Simulation summary

Calculations on the (0 1 0) surface of orthorhombic NbTa11 (space group Cmmm) (7.0 Å film) with r2SCAN yield a density of states N(E) averaged over approximately EF ± 0.2 eV of 1.297 states/eV per atom.
With PBEsol, we obtain for the (11-20) surface of InCdTiCl6 (space group P312) (13.2 Å film) a γ_surf of 0.15 J/m^2.